DFT results

Task: estimate the DFT (r2SCAN) result for Ti<sub>2</sub>Ta<sub>6</sub>V (C2/m, #12).
Answer: EFG tensor eigenvalue V<sub>zz</sub> for Ti -0.66 ×10²¹ V/m², η of the EFG at Ti 0.53, modulus of the titanium nuclear quadrupole coupling e²Qq/h 3.94 MHz, highest NQR transition frequency for Ti 0.819 MHz, EFG tensor eigenvalue V<sub>zz</sub> for V -0.88 ×10²¹ V/m² and η of the EFG at V 0.86

Q: What does r²SCAN+rVV10 give for Dy3NTe3 (P21/c)?
A: The EFG tensor eigenvalue V<sub>zz</sub> for N is 0.88 ×10²¹ V/m², the η of the EFG at N is 0.32, the modulus of the nitrogen nuclear quadrupole coupling e²Qq/h is 0.437 MHz and the highest NQR transition frequency for N is 0.363 MHz.